We ran PET-OMat-S (machine-learned potential) on WIrNi2 [I4/mmm, #139] and found that its E_form is -0.1 eV/atom.

When Sr3CaZn4O8 [Pm] is calculated with r2SCAN, the mean atomic volume is 13 Å3/atom.